DFT results

Q: What does r2SCAN give for an O atom (bonded to 3 Ga; 3.81 Å from the defect) at interstitial H (charge -1; as a hydroxyl; nearest metals Ga at 2.4 Å, Ga at 2.5 Å, Ga at 2.6 Å, Ga at 3.1 Å and Ga at 3.2 Å) in a-GaZnO (Ga:Zn = 5:1) (remark: not checked against measurements; a learned potential made the glass; metals trap two of the electrons; includes a lasting rearrangement of the glass; without the cell's charged background, about 0.2 eV higher per unit of positive charge; with the core hole its sign may differ)?
A: The initial-state O 1s binding-energy shift (relative to its element's mean in the defect-free film) is 0.43 eV and the initial-state O 1s binding-energy shift (relative to the same atom without the defect) is 0.07 eV.

Task: estimate the r2SCAN result for an O atom (bonded to 2 In and 2 Zn; 3.58 Å from the defect) at interstitial H (charge -1; as a hydroxyl; nearest metals Ga at 2.3 Å, Zn at 2.3 Å, Zn at 2.6 Å, Zn at 2.7 Å and Zn at 2.8 Å) in amorphous mixed oxide of indium, gallium and zinc in the atomic proportions 1:3:6 (remark: not checked against measurements; a learned potential made the glass; metals trap two of the electrons, and in HSE06 such forms are almost never as stable as charge +1; without the cell's charged background, about 0.2 eV higher per unit of positive charge; with the core hole its sign may differ).
Answer: initial-state O 1s binding-energy shift (relative to its element's mean in the defect-free film) 0.14 eV and initial-state O 1s binding-energy shift (relative to the same atom without the defect) -0.04 eV

Task: estimate the r2SCAN result for an O atom (bonded to 3 In; 2.64 Å from the defect) at an O vacancy holding one H (charge -1; as H on metal; the missing O was bonded to 4 In; nearest metals In at 2.0 Å, In at 2.1 Å, In at 2.3 Å, In at 2.4 Å and In at 3.8 Å) in a-InGaO (In:Ga = 1:1) (remark: not checked against measurements; a learned potential made the glass; it may ionize in a larger cell; metals trap two of the electrons, and in HSE06 such forms are almost never as stable as charge +1; without the cell's charged background, about 0.2 eV higher per unit of positive charge; with the core hole its sign may differ).
Answer: initial-state O 1s binding-energy shift (relative to its element's mean in the defect-free film) -0.46 eV and initial-state O 1s binding-energy shift (relative to the same atom without the defect) -0.09 eV

Q: What does r2SCAN give for an O atom (bonded to 1 In and 2 Ga; 3.75 Å from the defect) at an O vacancy (charge 0; the missing O was bonded to 2 In and 1 Ga; nearest metals Ga at 1.6 Å, In at 1.9 Å, In at 2.6 Å, Ga at 3.1 Å and In at 3.6 Å) in a-InGaO (In:Ga = 2:1) (remark: not checked against measurements; a learned potential made the glass; with the core hole its sign may differ)?
A: The initial-state O 1s binding-energy shift (relative to its element's mean in the defect-free film) is -0.31 eV and the initial-state O 1s binding-energy shift (relative to the same atom without the defect) is -0.05 eV.

Q: What does r2SCAN give for an O atom (bonded to 1 In and 2 Ga; 3.01 Å from the defect) at an O vacancy holding two H (charge +2; as one H on metal and a hydroxyl; the missing O was bonded to 1 In, 1 Ga and 1 Zn; nearest metals Ga at 2.0 Å, In at 2.2 Å, Zn at 2.2 Å, Ga at 3.2 Å and Ga at 3.8 Å) in amorphous mixed oxide of indium, gallium and zinc in the atomic proportions 1:4:1 (remark: not checked against measurements; a learned potential made the glass; without the cell's charged background, about 0.2 eV higher per unit of positive charge; with the core hole its sign may differ)?
A: The initial-state O 1s binding-energy shift (relative to its element's mean in the defect-free film) is 0.04 eV and the initial-state O 1s binding-energy shift (relative to the same atom without the defect) is -0.41 eV.

Q: What does r2SCAN give for an O atom (bonded to 2 Ga and 1 Zn; 3.57 Å from the defect) at interstitial H (charge -1; as a hydroxyl; nearest metals Ga at 2.4 Å, Zn at 2.7 Å, Ga at 2.8 Å, Ga at 3.0 Å and Ga at 3.0 Å) in a-GaZnO (Ga:Zn = 2:1) (remark: not checked against measurements; a learned potential made the glass; metals trap two of the electrons; without the cell's charged background, about 0.2 eV higher per unit of positive charge; with the core hole its sign may differ)?
A: The initial-state O 1s binding-energy shift (relative to its element's mean in the defect-free film) is -0.17 eV and the initial-state O 1s binding-energy shift (relative to the same atom without the defect) is -0.33 eV.

Q: What does r2SCAN give for an O atom (bonded to 4 In; 3.61 Å from the defect) at an O vacancy (charge 0; the missing O was bonded to 2 In and 2 Zn; nearest metals In at 1.6 Å, In at 1.8 Å, Zn at 2.3 Å, Zn at 2.5 Å and Zn at 3.2 Å) in amorphous mixed oxide of indium, gallium and zinc in the atomic proportions 3:1:1 (remark: not checked against measurements; a learned potential made the glass; includes a lasting rearrangement of the glass; with the core hole its sign may differ)?
A: The initial-state O 1s binding-energy shift (relative to its element's mean in the defect-free film) is 0.26 eV and the initial-state O 1s binding-energy shift (relative to the same atom without the defect) is -0.16 eV.

Task: estimate the r2SCAN result for an O atom (bonded to 4 In; 3.15 Å from the defect) at an O vacancy (charge +2; the missing O was bonded to 4 In; nearest metals In at 2.1 Å, In at 2.3 Å, In at 2.6 Å, In at 2.7 Å and In at 3.3 Å) in In2O3 in the amorphous state (remark: not checked against measurements; a learned potential made the glass; without the cell's charged background, about 0.2 eV higher per unit of positive charge; with the core hole its sign may differ).
Answer: initial-state O 1s binding-energy shift (relative to its element's mean in the defect-free film) 0.13 eV and initial-state O 1s binding-energy shift (relative to the same atom without the defect) 0.22 eV

Q: What does r2SCAN give for an O atom (bonded to 1 In, 1 Ga and 1 Zn; 3.02 Å from the defect) at an O vacancy (charge 0; the missing O was bonded to 2 In and 2 Zn; nearest metals In at 1.3 Å, Zn at 2.1 Å, In at 2.4 Å, Zn at 3.1 Å and Zn at 3.1 Å) in amorphous In-Ga-Zn oxide (In:Ga:Zn = 2:1:3) (remark: not checked against measurements; a learned potential made the glass; with the core hole its sign may differ)?
A: The initial-state O 1s binding-energy shift (relative to its element's mean in the defect-free film) is -0.13 eV and the initial-state O 1s binding-energy shift (relative to the same atom without the defect) is 0.20 eV.

Task: estimate the r2SCAN result for an O atom (bonded to 3 In and 1 Ga; 3.21 Å from the defect) at an O vacancy holding one H (charge -1; as H on metal; the missing O was bonded to 1 In and 2 Zn; nearest metals Zn at 1.8 Å, In at 1.9 Å, Zn at 1.9 Å, In at 3.1 Å and Ga at 3.5 Å) in amorphous mixed oxide of indium, gallium and zinc in the atomic proportions 3:1:2 (remark: not checked against measurements; a learned potential made the glass; it may ionize in a larger cell; metals trap two of the electrons, and in HSE06 such forms are almost never as stable as charge +1; without the cell's charged background, about 0.2 eV higher per unit of positive charge; with the core hole its sign may differ).
Answer: initial-state O 1s binding-energy shift (relative to its element's mean in the defect-free film) 0.03 eV and initial-state O 1s binding-energy shift (relative to the same atom without the defect) -0.37 eV

Task: estimate the r2SCAN result for an O atom (bonded to 3 In and 1 Zn; 2.73 Å from the defect) at an O vacancy holding one H (charge -1; as H on metal; the missing O was bonded to 3 In; nearest metals In at 1.8 Å, In at 2.1 Å, In at 2.7 Å, In at 3.5 Å and In at 3.6 Å) in a-InZnO (In:Zn = 2:1) (remark: not checked against measurements; a learned potential made the glass; it may ionize in a larger cell; metals trap two of the electrons, and in HSE06 such forms are almost never as stable as charge +1; without the cell's charged background, about 0.2 eV higher per unit of positive charge; with the core hole its sign may differ).
Answer: initial-state O 1s binding-energy shift (relative to its element's mean in the defect-free film) -0.10 eV and initial-state O 1s binding-energy shift (relative to the same atom without the defect) 0.02 eV

Task: estimate the r2SCAN result for an O atom (bonded to 4 Zn; 2.38 Å from the defect) at interstitial H (charge -1; as a hydroxyl; nearest metals Zn at 2.2 Å, Zn at 2.4 Å, Zn at 2.4 Å, Zn at 2.4 Å and Zn at 2.8 Å) in a-GaZnO (Ga:Zn = 1:5) (remark: not checked against measurements; a learned potential made the glass; it may ionize in a larger cell; metals trap two of the electrons, and in HSE06 such forms are almost never as stable as charge +1; includes a lasting rearrangement of the glass; without the cell's charged background, about 0.2 eV higher per unit of positive charge; with the core hole its sign may differ).
Answer: initial-state O 1s binding-energy shift (relative to its element's mean in the defect-free film) -0.19 eV and initial-state O 1s binding-energy shift (relative to the same atom without the defect) -0.10 eV

Q: What does r2SCAN give for an O atom (bonded to 3 In and 1 Ga; 3.57 Å from the defect) at an O vacancy holding one H (charge -1; as H on metal; the missing O was bonded to 1 In and 2 Zn; nearest metals Zn at 1.7 Å, Zn at 1.9 Å, In at 2.3 Å, Ga at 3.3 Å and Ga at 3.7 Å) in amorphous In-Ga-Zn oxide (In:Ga:Zn = 1:2:1) (remark: not checked against measurements; a learned potential made the glass; metals trap two of the electrons, and in HSE06 such forms are almost never as stable as charge +1; without the cell's charged background, about 0.2 eV higher per unit of positive charge; with the core hole its sign may differ)?
A: The initial-state O 1s binding-energy shift (relative to its element's mean in the defect-free film) is 0.42 eV and the initial-state O 1s binding-energy shift (relative to the same atom without the defect) is 0.22 eV.

Q: What does r2SCAN give for an O atom (bonded to 3 In; 2.68 Å from the defect) at interstitial H (charge -1; as H on metal; nearest metals In at 1.8 Å, In at 2.1 Å, In at 2.3 Å, In at 2.8 Å and In at 3.5 Å) in a-InGaO (In:Ga = 3:1) (remark: not checked against measurements; a learned potential made the glass; usually not the lowest form at this charge; without the cell's charged background, about 0.2 eV higher per unit of positive charge; with the core hole its sign may differ)?
A: The initial-state O 1s binding-energy shift (relative to its element's mean in the defect-free film) is -0.67 eV and the initial-state O 1s binding-energy shift (relative to the same atom without the defect) is -0.12 eV.

Q: What does r2SCAN give for an O atom (bonded to 1 In and 2 Ga; 1.94 Å from the defect) at interstitial H (charge -1; as a hydroxyl; nearest metals Zn at 2.6 Å, Ga at 2.7 Å, In at 2.7 Å, In at 2.7 Å and Zn at 3.1 Å) in amorphous In-Ga-Zn oxide (In:Ga:Zn = 2:1:1) (remark: not checked against measurements; a learned potential made the glass; it may ionize in a larger cell; metals trap two of the electrons, and in HSE06 such forms are almost never as stable as charge +1; without the cell's charged background, about 0.2 eV higher per unit of positive charge; with the core hole its sign may differ)?
A: The initial-state O 1s binding-energy shift (relative to its element's mean in the defect-free film) is 0.08 eV and the initial-state O 1s binding-energy shift (relative to the same atom without the defect) is 0.33 eV.

Task: estimate the r2SCAN result for an O atom (bonded to 1 Ga and 2 Zn; 2.36 Å from the defect) at interstitial H (charge -1; as a hydroxyl; nearest metals Zn at 2.4 Å, Zn at 2.4 Å, Zn at 2.6 Å, Zn at 2.7 Å and Zn at 3.2 Å) in a-GaZnO (Ga:Zn = 1:1) (remark: not checked against measurements; a learned potential made the glass; metals trap two of the electrons; includes a lasting rearrangement of the glass; without the cell's charged background, about 0.2 eV higher per unit of positive charge; with the core hole its sign may differ).
Answer: initial-state O 1s binding-energy shift (relative to its element's mean in the defect-free film) -0.57 eV and initial-state O 1s binding-energy shift (relative to the same atom without the defect) 0.38 eV

Q: What does r2SCAN give for an O atom (bonded to 3 In and 1 Zn; 2.66 Å from the defect) at an O vacancy holding one H (charge +1; as H on metal; the missing O was bonded to 1 Ga and 3 Zn; nearest metals Ga at 1.8 Å, Zn at 2.1 Å, Zn at 2.4 Å, Zn at 2.5 Å and In at 3.2 Å) in amorphous In-Ga-Zn oxide (In:Ga:Zn = 3:2:1) (remark: not checked against measurements; a learned potential made the glass; without the cell's charged background, about 0.2 eV higher per unit of positive charge; with the core hole its sign may differ)?
A: The initial-state O 1s binding-energy shift (relative to its element's mean in the defect-free film) is -0.06 eV and the initial-state O 1s binding-energy shift (relative to the same atom without the defect) is 0.16 eV.

Task: estimate the r2SCAN result for an O atom (bonded to 3 Ga; 2.78 Å from the defect) at an O vacancy (charge 0; the missing O was bonded to 2 Ga; nearest metals Ga at 1.4 Å, Ga at 1.6 Å, Ga at 2.7 Å, Ga at 3.6 Å and Ga at 3.6 Å) in amorphous Ga2O3 (remark: not checked against measurements; a learned potential made the glass; with the core hole its sign may differ).
Answer: initial-state O 1s binding-energy shift (relative to its element's mean in the defect-free film) 0.92 eV and initial-state O 1s binding-energy shift (relative to the same atom without the defect) 0.13 eV

Q: What does r2SCAN give for an O atom (bonded to 1 In, 1 Ga and 2 Zn; 3.47 Å from the defect) at an O vacancy (charge +2; the missing O was bonded to 1 In, 2 Ga and 1 Zn; nearest metals Zn at 2.2 Å, Ga at 2.3 Å, Ga at 2.3 Å, In at 2.5 Å and Ga at 3.3 Å) in amorphous mixed oxide of indium, gallium and zinc in the atomic proportions 2:3:1 (remark: not checked against measurements; a learned potential made the glass; includes a lasting rearrangement of the glass; without the cell's charged background, about 0.2 eV higher per unit of positive charge; with the core hole its sign may differ)?
A: The initial-state O 1s binding-energy shift (relative to its element's mean in the defect-free film) is 0.18 eV and the initial-state O 1s binding-energy shift (relative to the same atom without the defect) is 0.32 eV.

Task: estimate the r2SCAN result for an O atom (bonded to 1 In and 3 Zn; 1.62 Å from the defect) at interstitial H (charge -1; as a hydroxyl; nearest metals Zn at 2.2 Å, Zn at 2.4 Å, Zn at 2.5 Å, Zn at 2.5 Å and Zn at 2.6 Å) in a-InZnO (In:Zn = 1:2) (remark: not checked against measurements; a learned potential made the glass; it may ionize in a larger cell; metals trap two of the electrons, and in HSE06 such forms are almost never as stable as charge +1; includes a lasting rearrangement of the glass; without the cell's charged background, about 0.2 eV higher per unit of positive charge; with the core hole its sign may differ).
Answer: initial-state O 1s binding-energy shift (relative to its element's mean in the defect-free film) 0.11 eV and initial-state O 1s binding-energy shift (relative to the same atom without the defect) 0.09 eV

Q: What does r2SCAN give for an O atom (bonded to 1 Ga and 3 Zn; 3.91 Å from the defect) at interstitial H (charge +1; as a hydroxyl; nearest metals Zn at 2.3 Å, Ga at 2.4 Å, Zn at 2.5 Å, Ga at 2.6 Å and Zn at 3.1 Å) in amorphous mixed oxide of indium, gallium and zinc in the atomic proportions 1:1:4 (remark: not checked against measurements; a learned potential made the glass; includes a lasting rearrangement of the glass; without the cell's charged background, about 0.2 eV higher per unit of positive charge; with the core hole its sign may differ)?
A: The initial-state O 1s binding-energy shift (relative to its element's mean in the defect-free film) is 0.26 eV and the initial-state O 1s binding-energy shift (relative to the same atom without the defect) is 0.02 eV.

Task: estimate the r2SCAN result for an O atom (neighbours Ga at 1.80 Å (which has 4 O), Zn at 1.90 Å (4 O), Zn at 1.98 Å (4 O); 3.23 Å from the defect) at an O vacancy holding one H (charge +1; as H on metal; the missing O was bonded to 2 Ga and 1 Zn; nearest metals Ga at 2.1 Å, Zn at 2.3 Å, Ga at 2.4 Å, Ga at 3.0 Å and Zn at 3.2 Å) in a-GaZnO (Ga:Zn = 1:2) (remark: not checked against measurements; a learned potential made the glass; includes a lasting rearrangement of the glass; without the cell's charged background, about 0.2 eV higher per unit of positive charge; with the core hole its sign may differ).
Answer: initial-state O 1s binding-energy shift (relative to its element's mean in the defect-free film) -0.68 eV and initial-state O 1s binding-energy shift (relative to the same atom without the defect) -1.34 eV

Task: estimate the r2SCAN result for an O atom (bonded to 4 In; 2.77 Å from the defect) at interstitial H (charge +1; as a hydroxyl; nearest metals In at 2.5 Å, In at 2.6 Å, In at 2.6 Å, In at 2.7 Å and In at 3.2 Å) in amorphous mixed oxide of indium, gallium and zinc in the atomic proportions 10:1:1 (remark: not checked against measurements; a learned potential made the glass; without the cell's charged background, about 0.2 eV higher per unit of positive charge; with the core hole its sign may differ).
Answer: initial-state O 1s binding-energy shift (relative to its element's mean in the defect-free film) 0.40 eV and initial-state O 1s binding-energy shift (relative to the same atom without the defect) 0.10 eV

Q: What does r2SCAN give for an O atom (bonded to 1 In, 1 Ga and 2 Zn; 3.43 Å from the defect) at interstitial H (charge +1; as a hydroxyl; nearest metals Ga at 2.4 Å, In at 2.6 Å, Zn at 2.7 Å, Ga at 2.9 Å and Zn at 3.4 Å) in underdense amorphous InGaZnO4 of density 5.24 g/cm³ (remark: not checked against measurements; a learned potential made the glass; without the cell's charged background, about 0.2 eV higher per unit of positive charge; with the core hole its sign may differ)?
A: The initial-state O 1s binding-energy shift (relative to its element's mean in the defect-free film) is 0.61 eV and the initial-state O 1s binding-energy shift (relative to the same atom without the defect) is 0.56 eV.

Task: estimate the r2SCAN result for an O atom (neighbours Ga at 1.91 Å (which has 4 O), In at 2.20 Å (5 O), In at 2.30 Å (6 O), In at 2.50 Å (6 O); 2.46 Å from the defect) at an O vacancy holding one H (charge +1; as H on metal; the missing O was bonded to 2 In and 1 Ga; nearest metals In at 2.0 Å, Ga at 2.0 Å, In at 2.1 Å, Ga at 3.2 Å and Zn at 3.6 Å) in amorphous mixed oxide of indium, gallium and zinc in the atomic proportions 2:1:2 (remark: not checked against measurements; a learned potential made the glass; includes a lasting rearrangement of the glass; without the cell's charged background, about 0.2 eV higher per unit of positive charge; with the core hole its sign may differ).
Answer: initial-state O 1s binding-energy shift (relative to its element's mean in the defect-free film) 0.17 eV and initial-state O 1s binding-energy shift (relative to the same atom without the defect) 0.49 eV

Q: What does r2SCAN give for an O atom (bonded to 3 Ga; 2.74 Å from the defect) at an O vacancy holding one H (charge -1; as H on metal; the missing O was bonded to 2 In and 2 Ga; nearest metals In at 1.8 Å, Ga at 2.0 Å, In at 2.1 Å, Ga at 2.5 Å and Ga at 3.7 Å) in a-InGaO (In:Ga = 1:2) (remark: not checked against measurements; a learned potential made the glass; metals trap two of the electrons, and in HSE06 such forms are almost never as stable as charge +1; without the cell's charged background, about 0.2 eV higher per unit of positive charge; with the core hole its sign may differ)?
A: The initial-state O 1s binding-energy shift (relative to its element's mean in the defect-free film) is 0.20 eV and the initial-state O 1s binding-energy shift (relative to the same atom without the defect) is -0.12 eV.

Q: What does r2SCAN give for an O atom (bonded to 1 In and 2 Ga; 3.77 Å from the defect) at an O vacancy (charge 0; the missing O was bonded to 1 In and 2 Ga; nearest metals In at 1.4 Å, Ga at 1.5 Å, Ga at 2.5 Å, In at 3.4 Å and Ga at 3.6 Å) in a-InGaO (In:Ga = 1:5) (remark: not checked against measurements; a learned potential made the glass; with the core hole its sign may differ)?
A: The initial-state O 1s binding-energy shift (relative to its element's mean in the defect-free film) is -0.06 eV and the initial-state O 1s binding-energy shift (relative to the same atom without the defect) is -0.28 eV.

Q: What does r2SCAN give for an O atom (bonded to 1 Ga and 3 Zn; 3.33 Å from the defect) at an O vacancy (charge 0; the missing O was bonded to 2 Ga and 1 Zn; nearest metals Ga at 1.5 Å, Ga at 1.7 Å, Zn at 2.0 Å, Zn at 3.5 Å and Ga at 3.6 Å) in amorphous mixed oxide of indium, gallium and zinc in the atomic proportions 1:1:2 (remark: not checked against measurements; a learned potential made the glass; with the core hole its sign may differ)?
A: The initial-state O 1s binding-energy shift (relative to its element's mean in the defect-free film) is 0.19 eV and the initial-state O 1s binding-energy shift (relative to the same atom without the defect) is -0.10 eV.

Task: estimate the r2SCAN result for an O atom (bonded to 2 In and 1 Ga; 3.98 Å from the defect) at an O vacancy holding one H (charge +1; as H on metal; the missing O was bonded to 4 In; nearest metals In at 2.1 Å, In at 2.2 Å, In at 2.3 Å, In at 2.8 Å and In at 3.8 Å) in amorphous mixed oxide of indium, gallium and zinc in the atomic proportions 4:1:1 (remark: not checked against measurements; a learned potential made the glass; without the cell's charged background, about 0.2 eV higher per unit of positive charge; with the core hole its sign may differ).
Answer: initial-state O 1s binding-energy shift (relative to its element's mean in the defect-free film) -0.23 eV and initial-state O 1s binding-energy shift (relative to the same atom without the defect) -0.29 eV

Task: estimate the r2SCAN result for an O atom (bonded to 4 Zn; 3.22 Å from the defect) at an O vacancy (charge +2; the missing O was bonded to 4 Zn; nearest metals Zn at 2.0 Å, Zn at 2.1 Å, Zn at 2.3 Å, Zn at 2.5 Å and Zn at 3.3 Å) in a-InZnO (In:Zn = 1:5) (remark: not checked against measurements; a learned potential made the glass; includes a lasting rearrangement of the glass; without the cell's charged background, about 0.2 eV higher per unit of positive charge; with the core hole its sign may differ).
Answer: initial-state O 1s binding-energy shift (relative to its element's mean in the defect-free film) 0.62 eV and initial-state O 1s binding-energy shift (relative to the same atom without the defect) 0.31 eV